MnAlGe (manganese aluminum germanide) [Pmmn, orthorhombic], 90° spiral spin structure / r2SCAN (remark: doubtful) / energy relative to the ferromagnetically initialized state 110.2 meV per Mn atom
Ge2 La1 Mn1 Pd1 [I4̄m2, tetragonal], collinear up-up-down state / MS-PBEl (remark: doubtful) / energy relative to the ferromagnetically initialized state 48.74 meV per Mn atom